SnSi$_{3}$Ge$_{4}$ (I2$_{1}$2$_{1}$2$_{1}$, no. 24)
functional: PBEsol
volume per atom: 22.8 Å3/atom

Sc$_{2}$AlInN$_{4}$ (Fmmm, no. 69)
functional: PBEsol
calculated density: 5.467 g/cm3
mean nearest-neighbor separation: 2.176 Å
cell parameter a: 6.249 Å
cell parameter along the b axis: 8.937 Å
c-axis length: 12.52 Å

ScAlN$_{2}$ (P4/mmm, no. 123), -1% (001) biaxial strain
functional: GW (G0W0@PBE)
computed minimum direct band gap: 1.706 eV

MoNiSi (F-43m)
functional: LDA
electronic density of states near the Fermi level (within about 0.2 eV): 1.852 states/eV per atom
mean Fermi speed: 1.871 10⁵ m/s
highest spin magnetic moment among all atomic sites: 0.002 μ_B

Ga$_{3}$V$_{3}$N$_{8}$ (P-6, no. 174), +1.6% [11-20] uniaxial strain
functional: PBEsol
E$_{strained}$ − E$_{unstrained}$: 1.147 meV/atom
uniaxial stress (tension positive): 1.819 GPa
electronic density of states near the Fermi level (within about 0.4 eV): 0.152 states/eV per atom

LiBiI$_{4}$ (Imma, no. 74), -1% (001) biaxial strain
functional: r²SCAN
volume per atom: 38.8 Å3/atom

Ba$_{4}$HfO$_{6}$ (R-3c, no. 167), +1% (0001) biaxial strain
functional: PBE0@PBE
computed band-gap energy: 5.34 eV

NaNbSe$_{2}$ (P6$_{3}$/mmc, no. 194), -2.4% (0001) biaxial strain
functional: PBE
electron effective mass: 0.45 m₀

gallium nitride, +1% (0001) biaxial strain
functional: LDA
computed band-gap energy: 1.85 eV
expt.: unstrained GaN (P63mc): band gap = 3.44 eV (direct)

Ga3BAs3Sb (Cm)
functional: r²SCAN
calculated density: 5.396 g/cm3
mean nearest-neighbor separation: 2.310 Å
cell parameter a: 13.15 Å
cell parameter along the b axis: 3.934 Å
c-axis length: 6.838 Å
∠(a, c) of the conventional cell: 99.70 degrees

AgIn (P-6m2, no. 187), -2% (11-20) biaxial strain
functional: PBEsol
relative change in the (11-20) interplanar spacing: 3.038 %

Na$_{8}$Ti$_{3}$SnO$_{12}$ (C2, no. 5), pressure: 4 GPa
functional: PBEsol
volume per atom: 10.8 Å3/atom

Al4SbAs3 (Pmm2)
functional: PBE+D3(BJ)
volume per atom: 24.3 Å3/atom

Fe2PtNi (Pmm2)
functional: PBEsol
maximum distance from Fe to its first-shell neighbors: 2.678 Å

Ir2Ag3Cu11 (P3m1)
functional: LDA
formation energy: 0.13 eV/atom

MgZn4CoO6 (P3m1)
functional: MACE-MPA-0 (machine-learned potential)
remark: not the ground state
bulk modulus K: 129 GPa

Ca2Tl3VO6 (Fddd)
functional: PBE+U
cell parameter a: 7.522 Å
cell parameter along the b axis: 9.849 Å
c-axis length: 20.18 Å

Ba2ZrTiO6 (Amm2)
functional: RPBE
volume per atom: 14.5 Å3/atom

WSTe (Cm, no. 8), -1.6% [100] uniaxial strain
functional: PBE+D3(BJ)
volume per atom: 21.2 Å3/atom

divanadium hydride (C222, no. 21), -1.6% (100) biaxial strain
functional: PBE
electronic density of states near the Fermi level (within about 0.2 eV): 0.666 states/eV per atom
mean Fermi speed: 3.278 10⁵ m/s
E$_{strained}$ − E$_{unstrained}$: 5.425 meV/atom
half-trace of the in-plane stress tensor (compression negative): -5.725 GPa

TiMoS4 (Pm)
functional: optB88-vdW
volume per atom: 18.7 Å3/atom

La$_{3}$TlC (Pm-3m, no. 221)
functional: PBE
volume per atom: 29.3 Å3/atom

Li3In2CoO6 (C2/m)
functional: r²SCAN
computed band-gap energy: 2.19 eV

W$_{2}$S$_{3}$Se, ultrathin sheet, uniaxial Δa/a$_{0}$ = +0.5%, with a the shortest lattice vector
functional: MACE-MPA-0 (machine-learned potential)
E$_{strained}$ − E$_{unstrained}$: 0.290 meV/atom
σ$_{2D}$ (uniaxial, tensile positive): 0.628 N/m